rev-vdW-DF2 gives the reaction Ru(EtCp)(dmpd)* → Ru(CH3C(CH)CHC(CH2)CH3)(EtCp)* + H* on Ru(0001) precovered with 5.0 O per nm² (1.59 nm² cell, dmpd: 2,4-dimethylpentadienyl) a transition-state C–H bond length for the bond being broken of 1.54 Å, a magnitude of the imaginary frequency at the transition state in the rigid-slab approximation of 1005 cm⁻¹, a net atomic Bader charges summed over the adsorbate in the transition state of 0.10 e and a ΔE_ZPE‡ for the forward reaction of -0.22 eV.